Simulation summary

CdZnGe2Sb4 in I-4 | PET-OMat-S (machine-learned potential) | bulk modulus B: 41 GPa
GeN in Pnnm | LDA (remark: without LO-TO splitting) | highest phonon wavenumber at q = 0 (without LO–TO splitting): 863 cm^-1
Ga3AgLa2 in #156, at p = 1.5 GPa | WC | average DOS within approximately ±0.2 eV of the Fermi level: 0.323 states/eV per atom
Pb3SnO6 in R-3, +2% uniaxial strain along [11-20] | LDA | strain energy: 2.541 meV atom⁻¹ | σ (uniaxial, tension positive): 2.984 GPa